formula, symmetry, system, functional, result
RuTi, Pm-3m, "Rh migration by the vacancy mechanism, starting from Rh on Ti's site and a vacancy of Ti, whose lowest pair has Rh moved to Ru's site", r²SCAN, Bader charge on Rh in the most stable configuration -1.22 e; magnetic moment of the rhodium atom in the minimum-energy configuration 0 μ_B; relaxation volume Ω_rel of the lowest-energy state -7.7 Å³; d_min(Rh-Ti) in the lowest-energy configuration 2.61 Å; d_min(Rh-Ru) in the lowest-energy configuration 2.70 Å
rhenium (Re), P6₃/mmc, Rh_Re defect, r²SCAN, Rh Bader charge -0.49 e; magnetic moment on the Rh atom 0 μ_B; trace of the relaxation volume tensor -1.4 Å³; minimum Rh-Re distance 2.72 Å